DFT results

At the hybrid DFT (HSE06) level, a substitutional Sb dopant neighboring a substitutional Ga dopant in diamond cubic silicon (remark: shallow levels aren't counted) shows an equilibrium charge state over the whole gap of 0 e. According to hybrid DFT (HSE06), a Li interstitial neighboring Ga-site Al in beta-gallium oxide (remark: shallow levels aren't counted) has an equilibrium charge state over the whole gap of 1 e.